YCo2NiB (P4/mmm) by HSE06 -> calculated VBM–CBM gap 0.00 eV
Pd2Ge (P4/nmm) by PET-OMat-S (machine-learned potential) -> mean atomic volume 15.9 Å^3/atom
Cs$_2$CdS$_2$ (Ibam, no. 72), +1.6% biaxial strain in the (010) plane by PBEsol -> mean atomic volume 34.4 Å^3/atom
As4Se3 (R-3m), +0.75% uniaxial strain along [1-100] by BEEF-vdW -> mean atomic volume 24.7 Å^3/atom
Sr$_2$MgAlIn$_2$ (Cm, no. 8), +2.25% uniaxial strain along [010], other dimensions held by r²SCAN+D3(BJ) -> N(E) within ~0.2 eV of E$_F$ 0.381 states/eV per atom, energy relative to the unstrained structure 3.825 meV per atom, tension-positive uniaxial stress 1.815 GPa
Fe$_2$CoIr$_6$ (P-31m, no. 162), +3% biaxial strain in the (0001) plane by PBEsol -> magnetic moment per atom 0.76 μB per atom
rhombohedral InGaAl2O6 (R-3, No. 148) by r2SCAN -> mean atomic volume 10.5 Å^3/atom
Ti$_2$MoAl (Fm-3m, no. 225) by LDA -> N(E) within ~0.2 eV of E$_F$ 0.710 states/eV per atom, average electron speed at the Fermi level 3.203 10⁵ m/s
MgCdZn$_2$S$_4$ (Cm, no. 8) by HSE06 -> calculated VBM–CBM gap 3.07 eV
LiPbN (P6$_3$mc, no. 186) by r2SCAN -> mean atomic volume 17.1 Å^3/atom
VRu$_2$Zn (P4/mmm, no. 123), at 16 GPa by r2SCAN -> mean atomic volume 12.5 Å^3/atom
CdZn$_2$WAs$_4$ (I-42m, no. 121) by r2SCAN -> mean atomic volume 24.0 Å^3/atom
Au$_2$SnSb (R-3m, no. 166) by PBEsol -> lowest zone-center optical phonon frequency (negative if imaginary) 82.00 1/cm, phonon-limited in-plane resistivity ρ$_{ab}$ at room temperature 10.93 μΩ cm, c-axis ρ$_e$-ph at room temperature 13.69 μΩ cm, electron-phonon coupling parameter 0.716, electron mean free path at room temperature 7.782 nm
MgOCl (C2/m, no. 12) by HSE06+D3 (remark: without LO-TO splitting) -> highest-frequency Γ mode without LO–TO splitting 1029 1/cm
Co$_5$NiPt$_3$ (P31m, no. 157) by HSE06 -> ΔE$_f$ -0.26 eV/atom
IST (P-3m1, no. 164) by LDA -> mean atomic volume 28.0 Å^3/atom